DFT results

Crystal; Space group; Method; Bulk modulus [GPa]
V2FeCo5N2; Fmmm; MACE-MPA-0 (machine-learned potential); 217